Simulation summary

1. orthorhombic BaPb2F6 (Immm), at 5 GPa: r2SCAN0 theoretical E_g 6.69 eV